Simulation summary

[r²SCAN+rVV10] BaTaNbS6 in P3, at 300 K: κ_L ∥ a (within one 100 nm grain) = 0.76 W/mK, phonon thermal conductivity in the b direction inside one 100 nm grain = 0.76 W/mK, κ_L along c in a single 100 nm grain = 0.46 W/mK